Simulation summary

Crystal, Space group, Case, Method, Remark, Result
first transition state in the aqueous cleavage of the Si-O bond of Si(OH)2-O in the ring Si(OH)2O(SiH2O)3 (a cluster model of SiO2) by HF with HCl, -, "3 further explicit waters, etchant at 1 mol/L, its parts already together, associative path; at this point: Si-F forms and 3 H transfers", B3LYP-D4/C-PCM, -, "length of the Si–O bond to the leaving group 1.615 Å; unsigned wavenumber of the imaginary mode 231 cm^-1; r(Si–F, forming) 2.288 Å; bond angle between the attacking and departing groups 81 °"
hexagonal GaN, -, "(Be(Ga) + Be(Ga)) complex, charge -1, spin 1/2, about Cs symmetry, nucleus: N with 1 Be at 1.77 Å and 2 Ga at 1.94 Å, with the most spin", HSE06, -, ¹⁴N HFC principal value A_ii (lowest in magnitude) -9.84 MHz; ¹⁴N principal hyperfine coupling constant (middle by magnitude) -10.3 MHz; largest-magnitude principal value of the ¹⁴N hyperfine tensor 102 MHz; core contribution to A_iso(¹⁴N) -38.0 MHz
"indium zinc oxide (amorphous, 1 In per 1 Zn)", -, "O atom (neighbours In at 2.06 Å (which has 5 O), In at 2.08 Å (5 O), In at 2.36 Å (6 O), In at 2.51 Å (6 O)), quenched, defect-free, sample ID 5", r2SCAN, not checked against measurements; a learned potential made the glass, "O 1s binding energy shift in the initial-state approximation, relative to the O mean in the pristine film -0.08 eV"
reaction CN* → C* + N* on Al/Co-terminated CoAl(110) precovered with 4.4 N per nm², -, slab cell with a surface area of 0.91 nm², harmonic transition-state theory on optB88-vdW//rev-vdW-DF2, the same calculation in rev-vdW-DF2 missed its lab check on clean surfaces' barriers; the surface itself rearranges, decadic logarithm of the forward rate coefficient in s⁻¹ at 200 °C -7.5; decadic logarithm of the forward rate coefficient in s⁻¹ at 300 °C -3.9; decadic logarithm of the forward rate coefficient in s⁻¹ at 400 °C -1.4
"hydroxylated wurtzite ZnO(101̄0) slab with surface densities of 3.0 terminal OH, 3.0 bridging OH and 3.0 H₂O per nm²", -, "F atom (in F5W; bonded to W; accepting an H bond from O; one of 4 alike) of the adsorbed product of the step O-H* + WF6 → O-WF5* + HF, adsorption density 0.75 nm⁻²", HSE06 ΔSCF on r²SCAN+rVV10 geometries, "not checked against measurements; the product may have lower forms; less sure, as electrons probably drifted into a level that the hole pulls down", F 1s binding energy shift relative to F bonded to W in gas-phase WF₆ -2.63 eV
(111)-twinned MnP-type NiSi with Ni replaced by Ti at the twin boundary, -, solute coverage 0.88 atoms/nm², LAK + Landauer transport, the same calculation in r2SCAN missed its lab check on pure metals' clean boundaries; may not be converged, segregation-induced change in GB specific resistance 0.17 fΩ m²; RA 1.80 fΩ m²; average probability of electron reflection 52.2 %; conductance per area from the Landauer formula 0.2900 ×10¹⁵ S/m²
gas-phase reaction Ni(tmeda)Cl₂ + SiH(CH₃)₃ → NiH(tmeda)Cl + SiCl(CH₃)₃, -, tmeda: tetramethylethylenediamine, r²SCAN-D4//ωB97X-D3(BJ), not checked against measurements; a ground state's spin is unsure, enthalpy of reaction at 298 K 51.1 kJ mol⁻¹
beta-Si3N4, P63/m, "C on Si's site next to Mg on Si's site, charge -1, spin 1/2, about C1 symmetry, nucleus: Si with 4 N at 1.70 to 1.74 Å, 1.7 Å from the atom with the most spin", HSE06, the isotropic part lacks core polarization, isotropic ²⁹Si hyperfine parameter A_iso 28.4 MHz; A_dip(²⁹Si) (A∥ = A_iso + 2A_dip) -0.79 MHz